Simulation summary

1. hydroxylated monoclinic HfO2(-111), with 2.3 terminal OH and 2.3 bridging OH per nm², reaction [C4H9S]* + HfCl4 → Cl* + [C4H9S]HfCl3* at a full inhibitor layer of butanethiol (bound by BuSH + OH* → C4H9S* + H2O; 3.8 per nm²), 1.31 nm² cell, gas at 10 Pa: transition-state theory on r²SCAN+rVV10 (remark: not checked against measurements; from a constrained structure, not a true saddle; in the adsorbed product the ligand only bridges to the surface; the top may be a constrained point on the way into the layer; the top of the way in, as none of the reaction's own was located; with estimated vibrations) log10 of the backward rate constant (s⁻¹) at 250 °C -0.2
2. clean Cu(111) surface, reaction Ru(tmm)(CO)3 → Ru(tmm)(CO)2* + CO* (Ru(tmm)(CO)3 = tricarbonyl(trimethylenemethane)ruthenium) at a full inhibitor layer of butanoic acid (bound by nPrCOOH → C4H7O2* + ½ H2; 6.1 per nm²), less one molecule per cell,, cell footprint 1.48 nm²: r²SCAN+rVV10 (remark: an unconfirmed saddle; the inhibitors move aside, over an unknown barrier) reacting Ru-C distance at the transition state 3.49 angstrom, reacting Ru-Cu distance at the transition state 2.59 angstrom, reacting C-Cu distance at the transition state 2.36 angstrom
3. (101) surface of α-cristobalite SiO2 at a coverage of 4.9 NH2 nm⁻², reaction N-H* + MoOCl4 → N-MoCl4(OH)*, cell footprint 1.63 nm²: r²SCAN+rVV10 (remark: not checked against measurements; includes a surface proton's move; other bonds change too; the slab has a lower form; the surface is metastable, as it has a lower form) ΔE_rxn (separated reactants → adsorbed products) 0.13 eV
4. pristine TiN(100), MoCl5 adsorbed on a full inhibitor layer of diethyl sulfide (bound by Et2S → C2H5S* + C2H5*; 2.2 per nm²), A = 1.78 nm², P = 10 Pa: transition-state theory on r²SCAN+rVV10 (remark: not checked against measurements; with estimated vibrations) log10(θ) at adsorption-desorption equilibrium for the intact molecule, 400 °C, reactions ignored 0.0
5. clean W(110) surface, reaction HfI4 → HfI3* + I* at a full inhibitor layer of butanethiol (bound by BuSH → C4H9S* + ½ H2; 6.1 per nm²), A = 1.48 nm², P = 10 Pa: transition-state theory on rev-vdW-DF2//r²SCAN+rVV10 (remark: not checked against measurements; from a constrained structure, not a true saddle; the inhibitors move aside, over an unknown barrier; with estimated vibrations) log k (base 10, k in s⁻¹) for the surface reaction from the adsorbed state at 250 °C -30.7
6. clean Ru(0001) surface, RuO4 adsorbed on a full inhibitor layer of butanoic acid (bound by nPrCOOH → C4H7O2* + ½ H2; 6.3 per nm²), cell footprint 1.57 nm²: rev-vdW-DF2//r²SCAN+rVV10 (remark: not checked against measurements; it binds more strongly between the inhibitors; the adsorbed precursor is ionized, so this holds only at about one per cell) molecular adsorption energy, E(surface + molecule) − E(surface) − E(molecule) -0.72 eV